| formula | space group | system | experiment | theory | remark | result |
|---|---|---|---|---|---|---|
| KCdCl3 | Pnma | - | - | r2SCAN+rVV10 | - | calculated bandgap energy 4.3 eV |
| ZnAlON | I4<sub>1</sub>md | - | - | r2SCANh, of the electrons alone, at long wavelengths | - | refractive index anisotropy (Δn) 0.048; RI 2.135 |
| CaGe2 | P-3m1 | - | - | DFT-r2SCAN | - | net magnetization 0.0 Bohr magnetons per atom |
| B20 CoSi | P213 | - | - | DFT-r2SCAN | - | average C<sub>abs</sub>/V of a small sphere in water (λ = 400–700 nm) 11.0 μm² per μm³ |
| YGeAsO6 | P312 | - | - | DFT-r2SCAN | - | density 5.45 g/cc; E<sub>hull</sub> (compound itself excluded from the hull) 43 meV/atom; atomization energy per atom 5.41 eV per atom |
| MgGeSb2 | I-42d | - | - | DFT-r2SCAN | - | net magnetization 0.0 Bohr magnetons per atom |
| InTa<sub>3</sub>O<sub>8</sub> | Cm | - | - | DFT-HSE06 | - | average volume per atom 14 Å³ per atom |
| Sc<sub>7</sub>Ti<sub>2</sub>TaN<sub>10</sub> | P6<sub>3</sub>/mmc | - | - | DFT-r2SCAN | - | lowest principal plasma energy 0.31 eV; ω<sub>p</sub>,mid/ω<sub>p</sub>,max (principal values) 1; flat-surface solar absorptance 61 %; visible light transmittance of a film 200 nm thick 1 %; localised surface plasmon Q factor (−ε<sub>1</sub>/ε<sub>2</sub>) for 555 nm light 0.00; reflectance R at λ = 555 nm 27 % |
| Cr<sub>2</sub>P<sub>2</sub>O<sub>7</sub> | C2/c | - | - | r2SCAN+U | - | calculated bandgap energy 2.7 eV |
| SnO | Pmn2<sub>1</sub> | - | - | ensemble Monte Carlo (on r2SCAN's valleys corrected by HSE06) | with couplings borrowed from higher states | drift velocity of electrons in an electric field of 300 kV/cm 1.38 10⁷ cm/s |
| Ni<sub>5</sub>O<sub>8</sub> | P6<sub>3</sub>mc | - | - | r2SCAN+U | - | average volume per atom 11 Å³ per atom |
| K<sub>2</sub>FeO<sub>4</sub> | Pnma | compare: mixture | - | PBEsol against the same mixture relaxed again | - | formation energy with respect to competing phases (PBEsol) -222 meV/atom |
| Sc3B3N | P-3m1 | - | - | DFT-PBEsol | - | electrical resistivity of a square nanowire 8 nm wide at 300 K 22.4 uOhm cm |
| NaTa3N5 | Cmcm | (010) surface | - | DFT-r2SCAN | - | specific surface energy 1.0 J/m2 |
| CdMn<sub>5</sub>Al<sub>4</sub>As<sub>4</sub>Se<sub>6</sub> | R3m | - | - | DFT-r2SCAN | - | average volume per atom 24 Å³ per atom |
| BaLaRe<sub>2</sub>N<sub>6</sub> | P4/mmm | - | - | DFT-r2SCAN | - | formation energy per atom -0.7 eV per atom |
| CaZnSn<sub>3</sub>O<sub>8</sub> | P6<sub>3</sub>mc | - | - | DFT-r2SCAN | - | formation energy per atom -2.0 eV per atom |
| Cu<sub>2</sub>ZnIn<sub>2</sub>S<sub>5</sub> | Cm | - | - | DFT-HSE06 | - | calculated bandgap energy 1.2 eV |
| SrCa<sub>3</sub>Al<sub>2</sub>Ge<sub>2</sub>O<sub>12</sub> (111) | Pm | - | - | r2SCAN+rVV10 | - | specific surface energy 1.3 J/m2 |
| NaNbS<sub>2</sub> | P6<sub>3</sub>/mmc | - | - | r2SCAN+rVV10 | - | shear elastic modulus 56 GPa; E-modulus 139 GPa |
| DyCu₄In₃O₈ | R3̄m | - | - | r2SCAN+U | - | shear elastic modulus 36 GPa; E-modulus 99 GPa |
| NbO<sub>2</sub> | C2/m | - | NbO2 (I41/a): formation enthalpy = -796.2 kJ/mol (298 K) | r2SCAN+rVV10 | - | formation energy per atom -2.8 eV per atom |
| Mg4Cd3ZnTe8 | P-4 | - | - | r2SCAN+rVV10 | - | bulk modulus 41 GPa |
| CsTlAg2I4 | P4/mcc | - | - | r2SCAN+rVV10 | - | bulk modulus 21 GPa |
| ZnGa<sub>2</sub>P<sub>2</sub>S | Cmc2<sub>1</sub> | - | - | DFT-r2SCAN | - | net magnetization 0.0 Bohr magnetons per atom |
| L21 Ru<sub>2</sub>TiSn | - | temperature: 300 | - | DFT-PBEsol | without scattering by electrons | lattice thermal conductivity along the most conductive direction at 300 K from the Boltzmann transport equation with PBEsol 17.93 W/(m K); directionally averaged isotopically pure lattice thermal conductivity κ<sub>lat</sub> at 300 K from the Boltzmann transport equation with the PBEsol functional 21.35 W/(m K); PBEsol lattice thermal conductivity κ<sub>a</sub> at T = 300 K from the Peierls–Boltzmann equation 17.93 W/(m K); κ<sub>ph</sub>,b (300 K, PBEsol BTE) 17.93 W/(m K); phonon contribution to the thermal conductivity along c at 300 K (Peierls–Boltzmann equation, GGA-PBEsol) 17.93 W/(m K) |
| Mg<sub>3</sub>Zr<sub>4</sub>N<sub>7</sub> | C2/m | - | - | r2SCAN+rVV10 | - | density 5.57 g/cc; E<sub>hull</sub> (compound itself excluded from the hull) 10 meV/atom; atomization energy per atom 6.22 eV per atom; electronic DOS g(E<sub>F</sub>) 0.15 per eV per atom |
| Ba<sub>7</sub>PbMn<sub>6</sub>O<sub>20</sub> | Cm | temperature: 300 | - | Boltzmann equation in PET-OMat, on a structure that the potential relaxed and DFT didn't | - | directionally averaged lattice contribution to the thermal conductivity at 300 K (MLFF + BTE) 1.16 W/(m K); lattice thermal conductivity along the most conductive direction at 300 K from the Boltzmann transport equation with a machine-learned potential 1.47 W/(m K); lowest directional lattice thermal conductivity at 300 K from the Boltzmann transport equation with a machine-learning interatomic potential 0.76 W/(m K); κ<sub>ph</sub> anisotropy ratio (max/min, 300 K, MLFF + BTE) 1.93; mean lattice contribution to the thermal conductivity at 300 K with all elements monoisotopic (Boltzmann equation, machine-learnt potential) 1.16 W/(m K); mean relative phonon linewidth at 300 K (BTE, machine-learning potential) 3.71 % |
| Cs<sub>4</sub>Cu<sub>2</sub>Cd<sub>5</sub>S<sub>8</sub> | C2 | - | - | DFT-r2SCAN | - | bulk modulus 26 GPa |
| wurtzite-derived MgGeN<sub>2</sub> | - | temperature: 300 | - | DFT-r2SCAN | - | lattice thermal conductivity along the c axis at 300 K (BTE, r2SCAN) 67.65 W/(m K); κ<sub>L</sub>(isotopically pure)/κ<sub>L</sub>(natural) − 1 (r2SCAN, 300 K) 10.4 % |
| α-MoTe<sub>2</sub> | - | - | density = 7.7 g/cm³ (hexagonal, 298 K) | vdW-DF3-opt2 | - | density 7.72 g/cc; E<sub>hull</sub> (compound itself excluded from the hull) -79 meV/atom |
| Cd<sub>2</sub>ZnI<sub>6</sub> | P-31m | - | - | DFT-r2SCAN | - | density 5.26 g/cc; E<sub>hull</sub> (compound itself excluded from the hull) 48 meV/atom; atomization energy per atom 1.91 eV per atom |